Compound; Symmetry; System; Method; Result
Ru; #194; Al solute atom at the (0001) surface, unreconstructed vicinal (01-19) surface, close-packed A-type step (square microfacet), alternating A and B steps, average terrace width 10.5 Å, one Al per 8.1 Å of step length, Al adatom at an fcc hollow site on the terrace; DFT-PBEsol; "height relative to the unrelaxed terrace 1.86 Å; closest Al-Ru contact 2.49 Å"
Cu; Fm-3m; adsorbed atomic Cl on the (111) surface, unreconstructed, with the B step (close-packed, with a triangular microfacet), on the vicinal (332) surface with terraces 11.7 Å wide, one Cl per 7.6 Å of step, with Cl in the terrace's middle, in an fcc hollow, bonded to 3 Cu of the terrace; DFT-PBEsol; "height relative to the unrelaxed terrace 1.78 Å; closest Cl-Cu contact 2.33 Å"